Computed values

crystal & space group & case & theory & remark & result \\
\hline
the reaction CH3CH2CH2CH* → CH3CH2CH2C* + H* on Si-terminated CoSi2(111) & - & - & harmonic transition-state theory on r²SCAN+rVV10//rev-vdW-DF2 & the same calculation in rev-vdW-DF2 missed its lab check on barriers & 200 °C forward rate constant, log10(k/s⁻¹) 0.1; 300 °C forward rate constant, log10(k/s⁻¹) 2.4; 400 °C forward rate constant, log10(k/s⁻¹) 4.0; log10 of the backward rate constant in site⁻¹ s⁻¹ at 300 °C and unit coverages 6.5 \\
bare Cu(111) slab & - & reaction RuCp2 → C10H9Ru* + H* (by C-H scission; RuCp2 = bis(cyclopentadienyl)ruthenium) at a full inhibitor layer of acetic acid (bound by AcOH → C2H3O2* + ½ H2; 6.7 per nm²), less one molecule per cell,, 1.48 nm² periodic slab, gas held at 10 Pa & transition-state theory on rev-vdW-DF2//r²SCAN+rVV10 & not checked against measurements; an unconfirmed saddle; assumes that the H is carried off; the inhibitors move aside, over an unknown barrier; with estimated vibrations & base-10 logarithm of the per-site net rate in s⁻¹ at 150 °C, assuming no competing reactions -25.3; base-10 logarithm of the per-site net rate in s⁻¹ at 250 °C, assuming no competing reactions -20.4; base-10 logarithm of the per-site net rate in s⁻¹ at 350 °C, assuming no competing reactions -17.1 \\
a-TiO2 with an OH site density of 4.1 sites/nm² & - & reaction O-H* + MoO2Cl2 → O-MoO2Cl* + HCl at a full inhibitor layer of butanethiol (bound by BuSH + OH* → C4H9S* + H2O; 2.7 per nm²), less one molecule per cell,, in-plane cell area 1.46 nm² & rev-vdW-DF2//r²SCAN+rVV10 & not checked against measurements; one patch of a glass that a learned potential made & saddle-point energy relative to the isolated reactants -0.15 eV; Ea from the adsorbed state 1.11 eV; shift of the transition-state energy by the inhibitor, inhibited less uninhibited surface, each at its best site 0.47 eV; ΔE_rxn (separated reactants → adsorbed products) -0.44 eV; ΔE_rxn (separated reactants → separated products) -0.22 eV \\
dried amorphous SiO2, with strained, exposed Si and 1.4 free OH per nm² & - & C atom (bonded to 2 H, C and Si) of intact adsorbed Si(nPr)(OMe)3, coverage 0.69 per nm² & PBEsol ΔSCF on r²SCAN+rVV10 geometries & its lab check passed, but had no case like this; one small patch, and a learned potential made the glass; the surface is metastable, as it has a lower form & C 1s binding energy (referenced to the vacuum level of the adsorbate-free surface, calibrated to one measured line) 290.76 eV \\
wurtzite AlN & P63mc & Mn on Al's site & DD-RSH-CAM & this method missed its lab check on levels & zero-phonon energy for electron capture at a centre of charge 0 4.02 eV; structural relaxation energy after a defect of charge 0 captures an electron 0.91 eV; mean phonon energy of the q → q − 1 electron-capture transition with q = 0 89 meV; Huang–Rhys factor (lower bound) for electron capture in the 0 charge state 10.3; classical electron capture barrier ΔEb (initial charge 0) 2.64 eV; free-to-bound emission peak (radiative electron capture, initial q = 0) 3.10 eV \\
gas-phase dissociative electron attachment e⁻ + dmap → (CH3)2NCH2C(O)CH3 + H⁻ & - & parent molecule: 1-dimethylamino-2-propoxyl radical & B2GP-PLYP-D3(BJ)//ωB97X-D3(BJ) & not checked against measurements & thermochemical onset at 0 K -0.05 eV \\
amorphous phase of In-Ga-Zn-O with 1:3:2 cation stoichiometry & - & metal with a share of the trapped electrons at interstitial H (charge -1; with two electrons trapped on metals) & LAK ΔSCF on r²SCAN geometries & not checked against measurements; a learned potential made the glass; without the cell's charged background, about 0.2 eV higher per unit of positive charge; some sites include a lasting rearrangement of the glass; most sites are probably less stable than at charge +1 & Ga 2p ⟨ΔEb⟩ over 15 Ga sites (zero at the mean Ga binding energy of the film without defects) -0.49 eV; minimum Ga 2p core-level binding-energy shift over 15 Ga sites (relative to the Ga mean in the defect-free film) -0.99 eV; shift in Ga 2p core-electron binding energy (ΔCEBE) from the Ga average of the film without defects, maximum of 15 gallium sites 0.05 eV; Zn 2p ⟨ΔEb⟩ over 4 Zn sites (zero at the mean Zn binding energy of the film without defects) -0.04 eV; minimum Zn 2p core-level binding-energy shift over 4 Zn sites (relative to the Zn mean in the defect-free film) -0.47 eV; shift in Zn 2p core-electron binding energy (ΔCEBE) from the Zn average of the film without defects, maximum of 4 zinc sites 0.13 eV \\
amorphous InZnO_x (In/Zn = 1/5) & - & O atom (bonded to 4 Zn; 2.79 Å from the defect) at an O vacancy holding one H (charge -1; as H on metal; the missing O was bonded to 4 Zn; nearest metals Zn at 1.8 Å, Zn at 1.9 Å, Zn at 2.2 Å, Zn at 2.8 Å and Zn at 3.4 Å) & LAK on r²SCAN geometries & such values missed their lab check; a learned potential made the glass; it may ionize in a larger cell; metals trap two of the electrons, and in HSE06 such forms are almost never as stable as charge +1 & ¹⁷O quadrupole coupling C_Q (eQV_zz/h) -1.71 MHz \\
Nb-substituted 2H-WSe2 (P63/mmc, 2% of W replaced, N_Nb = 3.2×10²⁰ cm⁻³) & - & layered bulk, neutral dopants in a periodic supercell, undoped r2SCAN+rVV10 lattice parameters, without SOC & LAK on r²SCAN+rVV10 geometries & the same calculation in HSE06 missed its lab check & c-axis optical mass m*_opt (undoped host, rigid bands, same hole concentration) 0.886 mₑ; optical effective mass in the plane normal to c of the pure host with the Fermi level rigidly shifted to give the same hole density 0.801 mₑ \\
ScRh3 & Pm-3m & - & HSE06 & not checked against measurements & specific Sharvin conductance, (001) plane 0.965 ×10¹⁵ S/m²; specific Sharvin conductance, (110) plane 0.949 ×10¹⁵ S/m²; specific Sharvin conductance, (111) plane 0.959 ×10¹⁵ S/m²; orientation-averaged ballistic conductance per unit area 0.958 ×10¹⁵ S/m² \\
W(110) (clean surface) & - & surface W atom (bonded to 10 W, and to S of the adsorbate; level with the adsorbate-free surface's top heavy atom; one of 2 alike) beside intact adsorbed PhSH, adsorbed at a surface density of 0.88 × 10¹⁴ per cm² & PBEsol ΔSCF on r²SCAN+rVV10 geometries & its lab check passed, but had no case like this; at best metastable, as a reacted form is lower & binding energy of the W 4f7/2 photoemission line (zero at the Fermi level, calibrated using one measured line) 31.13 eV; binding energy offset of the tungsten 4f7/2 photoemission peak from the substrate's own peak -0.26 eV \\
gas-phase reaction V(NEtMe)4 → VH(NEtMe)3 + MeN=CHMe & - & - & r²SCAN-D4//PBE0-D3(BJ) & not checked against measurements & enthalpy of activation at 298 K (one step) 192.3 kJ mol⁻¹ \\
pristine Mo(110) compared with an amorphous Si3N4 surface carrying 4.3 NH2 and 4.3 NH groups per nm² & - & initial uptake of MoCl5 after the inhibitor 3-hexyne (100 Pa; a full layer wherever it stays), precursor pressure at the surface 10 Pa & transition-state theory on r²SCAN+rVV10 (no better than guessing on published processes) & this method missed its lab check on sticking probabilities; first steps on ideal surfaces, not a film's selectivity; one patch of a glass that a learned potential made; the limits are for a further step that takes 1 s or no time; the slab has a lower form; this approach missed its lab check on selectivity; uptake on Mo(110) is rough; uptake on Si3N4 may be too high & lower limit of log10 of the uptake-rate ratio Mo(110)/Si3N4 at 400 °C -2.3; lower limit of log10 of the uptake-rate ratio Mo(110)/Si3N4 at 550 °C -4.7; upper limit of the log10 uptake-rate ratio Mo(110)/Si3N4 at 400 °C 0.1; upper limit of the log10 uptake-rate ratio Mo(110)/Si3N4 at 550 °C 0.5 \\
the gas-phase ion-pair formation e⁻ + GaH3(OMe2) → GaH2(OMe2)⁺ + H⁻ + e⁻ & - & - & CCSD(T)//ωB97X-D3(BJ) & not checked against measurements & thermochemical onset at 0 K 8.28 eV \\
gaseous VO(OiPr)2⁺ & - & singlet, cation of: diisopropoxooxovanadium & ωB97X-D3(BJ) & - & ZPE correction 5.501 eV \\
wet-etch reaction in which HF in water breaks the Si-Si bond of silicon modeled as a Si(OH)2F-SiH3 cluster & - & microsolvated by 3 extra waters, 1 mol/L etchant, associative route & PBE0-D3(BJ)/SMD//B3LYP-D4 & this method missed its lab check & Gibbs energy of activation at 25 °C taken as the largest increase from the reactants or any preceding minimum 82.9 kJ mol⁻¹; log10 of the pseudo-first-order Eyring rate constant per bond in s⁻¹ at 25 °C and 1 mol/L etchant -1.7 \\
encounter complex of ScCl3 and (CH3)3CNH2 in the gas-phase protolysis yielding Sc((CH3)3CNH)Cl2 and HCl & - & multiplicity = 1 & PBE0-D3(BJ)//ωB97X-D3(BJ) & not checked against measurements & H_rel (298 K, separated reactants as zero) -174.5 kJ mol⁻¹ \\
Mg-substituted CoAl(110) (one Al replaced in the terminating Al/Co plane) & - & - & rev-vdW-DF2 & - & height of the magnesium atom over the uppermost atoms of the pristine surface 0.35 Å; Mg displacement from the ideal lattice site 0.35 Å; Mg–Co NN distance 2.59 Å; Mg–Al NN distance 2.88 Å; net Bader charge of Mg 1.39 e; maximum host-atom displacement Δr_max 0.09 Å \\
nitrogen substituting for oxygen in amorphous indium gallium oxide with In:Ga = 2:1 & - & O site with original O–In bond lengths of 2.14, 2.16, 2.20 and 2.38 Å, EF at the CBM, referenced to ½N2 and ½O2 & HSE06 & a learned potential made the glass; not checked against measurements, and a related check on crystals missed; a single hole may be bound too weakly; one site in one model & formation energy in charge state 0 4.71 eV \\
product complex of the gas-phase reaction HfCp2Cl2 + Si(OH)2(OSiH3)2 → Hf(OSi(OH)(OSiH3)2)CpCl2 + CpH & - & singlet; second reactant: a molecular model of a geminal silanol; surface modeled: silica & PBE0-D3(BJ)//ωB97X-D3(BJ) & not checked against measurements & H_rel (298 K, separated reactants as zero) -57.0 kJ mol⁻¹ \\
dissociation of adsorbed Al(C2H5)3 into adsorbed Al(C2H5)2 and C2H5 on mixed Al/Ni-terminated NiAl(110) precovered with 12.8 aluminum atoms per nm² & - & slab cell with a surface area of 0.94 nm² & optB88-vdW//rev-vdW-DF2 & the same calculation in rev-vdW-DF2 missed its lab check on clean surfaces' barriers; an adsorbed state may be short-lived; no saddle, as the path falls straight to the products; the top lies below the separated reactants or products & peak energy of the proposed reaction pathway with respect to the adsorbed reactant -0.01 eV \\
bare RuAl(110) & - & I atom (bonded to H, and to 2 Ru of the surface) of intact adsorbed HI, coverage 1.00 per nm² & RPBE ΔSCF on r²SCAN+rVV10 geometries & not checked against measurements; at best metastable, as a reacted form is lower & I 3d5/2 binding energy shift relative to I bonded to H in gas-phase HI (work function of the adsorbate-free surface added) -2.01 eV \\
clean monoclinic ZrO2(-111) surface & - & surface O atom (bonded to 3 Zr; 0.4 Å below the surface's top heavy atom; one of 6 alike) & r²SCAN ΔSCF on r²SCAN+rVV10 geometries & its lab check passed, but had no case like this & binding energy Eb of the oxygen 1s level with respect to the vacuum level on a scale anchored to one measured peak 534.88 eV; binding energy offset of the oxygen 1s photoemission peak from the substrate's own peak -0.27 eV; initial-state contribution to the substrate-referenced oxygen 1s binding-energy shift -0.37 eV; final-state relaxation term in BE(O 1s) − BE(substrate O 1s) 0.10 eV \\
amorphous GaZnO_x (Ga/Zn = 5/1) & - & O atom (neighbours Ga at 1.85 Å (which has 4 O), Ga at 1.90 Å (4 O), Zn at 2.16 Å (4 O), Ga at 2.17 Å (4 O); 2.48 Å from the defect) at an O vacancy holding one H (charge 0; as H on metal; the missing O was bonded to 2 Ga and 1 Zn; nearest metals Ga at 1.8 Å, Zn at 2.0 Å, Ga at 2.2 Å, Ga at 2.6 Å and Ga at 2.8 Å) & LAK on r²SCAN geometries & not checked against measurements; a learned potential made the glass; this form is never the stable one in HSE06 & Fermi contact coupling A_iso of ¹⁷O -60.9 MHz; ¹⁷O hyperfine principal value (smallest in magnitude) -54.4 MHz; ¹⁷O hyperfine coupling Ayy (intermediate-magnitude principal value) -54.5 MHz; largest-magnitude principal component of the oxygen-17 hyperfine interaction -73.7 MHz \\